Simulation summary

compound & symmetry & theory & result \\
\hline
rhombohedral K$_{3}$Ce$_{3}$ThSe$_{8}$ & #166 & r²SCAN+rVV10 shifted to the HSE06 gap & ordinary-ray index of refraction at a wavelength of 589 nm 2.19; index of refraction along c at a wavelength of 589 nm 2.03 \\
orthorhombic HfCuZn$_{2}$ & #63 & r2SCAN & mean Bader atomic volume of hafnium 15.1 Å3; mean Bader atomic volume of copper 15.2 Å3; mean Bader atomic volume of zinc 15.0 Å3 \\